r²SCAN predicts that AuIrY<sub>2</sub> in Fm-3m, cubic has a K<sub>0</sub> of 116 GPa.
r²SCAN predicts that Sc5Ni4In in P4/mmm has a K<sub>0</sub> of 103 GPa.
r²SCAN predicts that AgGaSe<sub>4</sub>Zn<sub>2</sub> in I-42m, tetragonal has a K<sub>0</sub> of 62 GPa.
r2SCAN+U predicts that FeMgO<sub>12</sub>P<sub>3</sub>Ti in R3c, rhombohedral has a K<sub>0</sub> of 138 GPa.
r²SCAN predicts that Ca2Pt7Al12 in P-6 has a K<sub>0</sub> of 129 GPa.
r²SCAN predicts that S<sub>8</sub>ZnZr<sub>4</sub> in R-3m, rhombohedral has a K<sub>0</sub> of 46 GPa.
r²SCAN gives BiCuO<sub>8</sub>P<sub>2</sub> in P2<sub>1</sub>/m, monoclinic a K<sub>0</sub> of 28 GPa.
r²SCAN predicts that MoNiRh in Imm2 has a K<sub>0</sub> of 273 GPa.